Calculations on a hydroxyl's O at interstitial H (charge -1; with two electrons trapped on metals) in low-density amorphous structure of InGaZnO4 at 5.24 grams per cubic centimetre with HSE06 on r2SCAN geometries (remark: such values missed their lab check; a learned potential made the glass; some sites may ionize in a larger cell; some sites aren't minima in HSE06; most sites include a lasting rearrangement of the glass; most sites are probably less stable than at charge +1) yield a mean magnitude of the ¹⁷O quadrupolar coupling constant C_Q over the 7 sites coordinated by 1 In and 1 Zn of 6.64 MHz and a mean magnitude of the ¹⁷O quadrupolar coupling constant C_Q over the 4 sites coordinated by 1 In and 2 Zn of 5.99 MHz.